Crystal; Case; Functional; Remark; Intensity-weighted mean harmonic frequency [cm-1]
a-HfO2 surface at a coverage of 6.7 F atoms per nm²; band of the Hf-F stretch of F bonded to two Hf (3 modes per cell), cell area 1.2 nm²; r²SCAN+rVV10; "such values missed their lab check in r2SCAN+rVV10; one small patch, and a learned potential made the glass; less sure, as it couples to atoms that were held"; 470